Computed values

* interstitial O in amorphous InGaZnO4 (cooled at 270 K/ps), at a site where it rests at charge 0 as a peroxide ion, with O bonded to Zn at 1.91 Å, Ga at 2.05 Å, and O bonded to Ga at 1.98 Å, Zn at 1.99 Å: HSE06 (relaxed in HSE06) (remark: a learned potential made the glass; not checked against measurements, and a related check on crystals missed; one site in one model) (0/1-) level's depth below the conduction band minimum 1.17 eV, (1-/2-) level's depth below the conduction band minimum 1.12 eV, (0/2-) level relative to the valence band maximum 1.38 eV, (0/1-) level relative to the valence band maximum 1.36 eV, (1-/2-) level relative to the valence band maximum 1.40 eV